Calculated properties

[DFT-PBEsol] zirconium tantalum silicide ZrTaSi2 in No. 47: E_form = -0.44 eV/atom
[DFT-PBE] CoCu intermetallic in No. 65 (remark: doubtful: it includes the strain energy of another functional's geometry): E_form = 0.21 eV/atom
[PET-OMat-S (machine-learned potential)] mercury magnesium telluride Hg2MgTe3 in No. 44: E_form = -0.39 eV/atom
[PET-MAD-S 1.6 (machine-learned potential)] Hf2ZrNbN4 in P-6m2: E_form = -1.80 eV/atom